| Compound | Symmetry | System | Functional | Remark | Net magnetic moment [μB per atom] |
|---|---|---|---|---|---|
| V₂CrCuO₈ | C2/m | - | r2SCAN | - | 0.08 |
| MnPO₄ | Cmcm | under biaxial strain of +2% in the (001) plane | r2SCAN | - | 0.67 |
| MnTe | P63/mmc | +2% uniaxial strain along [11-20], other dimensions held | TPSS | not the ground state | 1.98 |
| CrHfN₂ | P3̄m1 | - | PBE | - | 0.60 |
| MnInCa₂O₅ | Ima2 | - | r2SCAN | - | 0.44 |
| Hf2CrCN2 | I4/mmm | on the lattice of Hf2TiCN2 | PBEsol | - | 0.37 |
| MnBaC₂O₆ | R3̄c | - | PBE+U | - | 0.50 |
| TiSiN | I4₁md | under biaxial strain of -0.8% in the (001) plane | r2SCAN | - | 0.29 |